Calculated properties

With HSE, we obtain for Cu2Ga2Hg2S5Te in P1 a theoretical lowest direct band-gap energy E_dir of 0.548 eV.

Calculations on AgF4Lu in P4/mmm with TASK yield a theoretical lowest direct band-gap energy E_dir of 4.484 eV.

Calculations on BGaS4Sr in P4/nbm with r²SCAN yield a theoretical lowest direct band-gap energy E_dir of 2.941 eV.

With PBEsol+U, we obtain for CdMgO3Zn in P-3m1 a theoretical lowest direct band-gap energy E_dir of 1.225 eV.

With HSE, we obtain for SrTaNO2 in P4mm a theoretical lowest direct band-gap energy E_dir of 2.719 eV. When SrTaNO2 (perovskite, I4/mcm) is measured, the band gap is 2.2 eV.

With PBEsol0, we obtain for AsGaSeSi in P3m1 a theoretical lowest direct band-gap energy E_dir of 2.372 eV.

Calculations on Sr3Ga2O6 in I4/mmm with DFT-LDA yield a theoretical lowest direct band-gap energy E_dir of 2.174 eV.

With HSE, we obtain for Th2P2Se in P-3m1 a theoretical lowest direct band-gap energy E_dir of 0.953 eV.